First-principles data

A (11-20) surface slab of ordered Sc0.5In0.5N (t_film ≈ 8 Å, surface ∥ parent {110}_cubic, outermost N → As) was studied in rev-vdW-DF2, where its density of states within about 0.2 eV of the Fermi energy equals 0.370 states/eV per atom.
a (0 1 0)-oriented HfZr2CN2 surface (Immm, orthorhombic) (9.2 Å thick film) was studied in WC, where its density of states within about 0.2 eV of the Fermi energy equals 0.235 states/eV per atom.
Within PBEsol, a (1 0 0)-oriented NbReGe4 surface (C2/m, monoclinic) (16.5 Å thick film) is found to have a density of states within about 0.2 eV of the Fermi energy of 0.571 states/eV per atom.
Within PBEsol, a (0 1 0)-oriented ordered NiGe0.5Si0.5 surface (Pmc2_1, orthorhombic) (16.8 Å thick film) is found to have a density of states within about 0.2 eV of the Fermi energy of 0.426 states/eV per atom.
Within PBEsol, a (1 0 0)-oriented ordered Zr0.5Ti0.5Si surface (Pmn2_1, orthorhombic) (7.5 Å thick film) is found to have a density of states within about 0.2 eV of the Fermi energy of 0.599 states/eV per atom.
The (110) surface of YAlSi (Cmcm) (14.9 Å film) was studied in LDA, where its density of states within about 0.2 eV of the Fermi energy equals 0.463 states/eV per atom.
Within PBE+D3(BJ), HfSTe (P6_3mc, hexagonal) (remark: doubtful) is found to have a density of states within about 0.2 eV of the Fermi energy of 0.280 states/eV per atom.
AuSbS2 (P4mm) was studied in LDA, where its density of states within about 0.2 eV of the Fermi energy equals 0.231 states/eV per atom and its Fermi velocity averaged over the Fermi surface equals 10.48 10⁵ m/s.